Simulation summary

Task: estimate the r2SCAN+rVV10 result for a slab model of the orthorhombic Pca21 HfO$_2$ (111) surface (free-standing, 8 cation layers) (P ∥ c, 4 H$_2$O(ads) per face and 1 H⁺ transferred (+ face → − face) per 45 Å² cell) (remark: not checked against measurements).
Answer: average bond distance in metal layer 7 counting from the positively polarised surface 2.130 Å and average bond distance in metal layer 8 counting from the positively polarised surface 2.131 Å

Task: estimate the r2SCAN+rVV10 result for a free-standing (001) film of 8 cation layers cut from polar orthorhombic (Pca21) Hf0.5Zr0.5O2 (polar axis c, Hf and Zr in alternate planes, 1×2 cell, with 1 × (O²⁻ added on the positive face and O²⁻ taken off on the negative face) per 53 Å² cell) (remark: not checked against measurements).
Answer: average bond distance in metal layer 7 counting from the positively polarised surface 2.131 Å and average bond distance in metal layer 8 counting from the positively polarised surface 2.074 Å